DFT results

## amorphous InGaZnO4 (cooled at 3 K/ps), O atom (bonded to 1 In, 1 Ga and 1 Zn; 3.90 Å from the defect) at interstitial H (charge -1; as H on metal; nearest metals In at 1.8 Å, Zn at 1.9 Å, Zn at 2.1 Å, Zn at 2.3 Å and In at 3.2 Å)
r2SCAN results
remark: not checked against measurements; a learned potential made the glass; usually not the lowest form at this charge; includes a lasting rearrangement of the glass; without the cell's charged background, about 0.2 eV higher per unit of positive charge; with the core hole its sign may differ
initial-state ΔBE(O 1s) vs. the O mean in the defect-free film: 0.26 eV
change in the atom's initial-state O 1s binding energy on introducing the defect: 0.27 eV